According to HSE06 ΔSCF on r2SCAN+rVV10 geometries, a surface Zn atom (bonded to H and 3 O; level with the adsorbate-free surface's top heavy atom) beside reacted Si2H6 (split into H4Si2 (on O and Zn) and 2 × H (on Zn)) on bare (10-10) facet of hexagonal wurtzite ZnO (coverage 0.75 per nm²) (remark: its lab check passed, but had no case like this; other products may be lower) has a core-level Zn 2p3/2 binding-energy shift (relative to the substrate's own line) of 0.33 eV.

According to r2SCAN ΔSCF on r2SCAN+rVV10 geometries, a Zn atom (in CH3O3Zn; bonded to 2 O, and to 2 O of the surface) of the adsorbed product of the step O-ZnMe* + O3 → O-Zn(OOOMe)* (earlier: ZnMe2 binds at O-H and loses Me as CH4) on α-cristobalite SiO2(101) with 4.9 single silanols per nm² (coverage 0.61 per nm²) (remark: not checked against measurements; the product may have lower forms) has a core-level Zn 2p3/2 binding-energy shift (relative to Zn bonded to 2 C in gaseous ZnMe2) of -0.45 eV, an initial-state part of the Zn 2p3/2 shift (relative to Zn bonded to 2 C in gaseous ZnMe2) of -0.22 eV and a final-state (screening) part of the Zn 2p3/2 shift (relative to Zn bonded to 2 C in gaseous ZnMe2) of -0.23 eV.

According to PBEsol ΔSCF on r2SCAN+rVV10 geometries, a Zn atom (in C2H5Zn; bonded to C, and to 3 S of the surface) of the adsorbed product of the step S-H* + ZnEt2 → S-ZnEt* + C2H6 on zinc-blende ZnS(110), with one H2S for each top Zn, a third of them split into SH and H (coverage 0.82 per nm²) (remark: its lab check passed, but had no case like this; the surface is metastable, as it has a lower form; the product may have lower forms) has a core-level Zn 2p3/2 binding-energy shift (relative to the substrate's own line) of -0.60 eV.

According to PBEsol ΔSCF on r2SCAN+rVV10 geometries, a Zn atom (in C2H5Zn; bonded to C, and to 2 O of the surface) of the adsorbed product of the step O-H* + ZnEt2 → O-ZnEt* + C2H6 on GaAs (110) face with all top gallium sites singly occupied by OH and all top arsenic sites singly occupied by hydrogen (coverage 0.74 per nm²) (remark: not checked against measurements; the surface is metastable, as it has a lower form; the product may have lower forms) has a core-level Zn 2p3/2 binding-energy shift (relative to Zn bonded to 2 C in gaseous ZnEt2) of -2.27 eV.